| formula | case | theory | remark | result |
|---|---|---|---|---|
| clean Cu(111) surface | surface Cu atom (bonded to 9 Cu, and to N of the adsorbate; 0.4 Å above the adsorbate-free surface's top heavy atom; one of 3 alike) beside intact adsorbed ZrCp(NMe2)3, adsorbate coverage of 0.67 per nm² | r2SCAN ΔSCF on r2SCAN+rVV10 geometries | its lab check passed, but had no case like this | Cu 2p3/2 core-level binding energy relative to EF (calibrated against one experimental peak) 932.58 eV; Cu 2p3/2 BE shift from the substrate signal -0.22 eV; initial-state contribution to the Cu 2p3/2 core-level shift relative to the substrate peak -0.17 eV; Cu 2p3/2 final-state shift vs. the substrate line -0.05 eV |
| clean (111)-oriented Cu2O surface | surface Cu atom (bonded to O, and to N of the adsorbate; 0.6 Å below the adsorbate-free surface's top heavy atom) beside intact adsorbed aniline, adsorbate coverage of 0.81 per nm² | r2SCAN ΔSCF on r2SCAN+rVV10 geometries | its lab check passed, but had no case like this; another termination may be more stable; the surface is metastable, as it has a lower form; includes a rearrangement of the slab; its calibration, in a metal, may not carry over; less sure for a transition metal in a compound | Cu 2p3/2 core ionization energy (relative to the vacuum level of the surface with no adsorbate, calibrated using one experimental peak) 937.86 eV |